Calculated properties

compound	symmetry	functional	calculated band gap [eV]
RbPtO6Cl	P312	r2SCAN+D3(BJ)-ATM	2.20
VTi3C2Si2	Pmm2	DFT-r2SCAN	0.00
Na2CdBr4	Cmmm	DFT-HSE06	4.37
In3GaP3Sb	Pmm2	SCAN0	1.42
triclinic Cd2Zn4Se4STe	P1	B1WC	2.03
ScTiNi2	P4/mmm	DFT-PBEsol	0.00
tetragonal CaMgSe2	P4/mmm	PBE0	2.80
tetragonal BaCuZn3	I4mm	r2SCAN-L	0.00